t-HfO$_2$ (110) slab in vacuum (P42/nmc, 6 cation layers), 2 adsorbed HF per face per 26 Å² surface unit cell, indices based on a 3.6 × 3.6 × 5.2 Å unit cell by PBEsol on r2SCAN+rVV10 geometries (remark: not checked against measurements) -> energy of the crystal that it was cut from relative to the bulk monoclinic (P21/c) phase 134.8 meV per cation
t-Hf$_{0.5}$Zr$_{0.5}$O$_2$ (110) slab in vacuum (P42/nmc, 6 cation layers), indexing cell: 3.6 × 3.6 × 5.2 Å, cation order: alternating Hf/Zr planes, NH$_3$ coverage: 1 per 26 Å² cell on each face by LDA on r2SCAN+rVV10 geometries (remark: not checked against measurements) -> energy of the crystal that it was cut from relative to the bulk monoclinic (P21/c) phase 84.7 meV per cation
a free-standing (110) film of 4 cation layers cut from tetragonal (P42/nmc) ZrO2, indexed on a 3.6 × 3.6 × 5.2 Å cell, bare, held to its symmetry by HSE06 on r2SCAN+rVV10 geometries (remark: not checked against measurements) -> energy of the crystal that it was cut from relative to the bulk monoclinic (P21/c) phase 95.3 meV per cation